DFT results

We ran r2SCAN+rVV10 on a free-standing (111) slab of monoclinic (P21/c) ZrO2 with 3 cation layers (in-plane lattice relaxed, with areas as cut, bare) (remark: not checked against measurements; the k-mesh can miss a band edge) and found that its ionization energy averaged over both surfaces is 7.21 eV, its electron affinity averaged over both surfaces is 2.85 eV and its theoretical E_gap (counting any surface states) is 4.36 eV.
When a free-standing (101) slab of monoclinic (P21/c) HfO2 with 12 cation layers (bare) is calculated with r2SCAN+rVV10 (remark: the same calculation in HSE06 missed its lab check; the k-mesh can miss a band edge), the E_vac − E_VBM(bulk) averaged over both surfaces is 6.27 eV.
When a free-standing (110) slab of monoclinic (P21/c) Hf0.5Zr0.5O2 with 6 cation layers (Hf and Zr in alternate planes, bare) is calculated with one-shot HSE06 on r2SCAN+rVV10 orbitals and geometries (remark: this method missed its lab check; the k-mesh can miss a band edge), the E_vac − E_VBM(bulk) averaged over both surfaces is 6.84 eV.